RaBr2 (Pnma): calculated and measured properties

Density: calculated: DFT-PBE 5.63 g/cm³; r²SCAN+rVV10 5.95 g/cm³ | lab: 5.79 g/cm³ (given as specific gravity)